Experiment gives HfNb (phase not stated) a band gap of 0 eV (a metal, no gap). AM05 gives HfNb (Fd-3m) a calculated band gap of 0.00 eV. In the lab, Ga2Se3 (phase not stated) shows a band gap of 1.9 eV. HSE06+D3(BJ) gives Ga2Se3 (C2/m) a calculated band gap of 2.01 eV.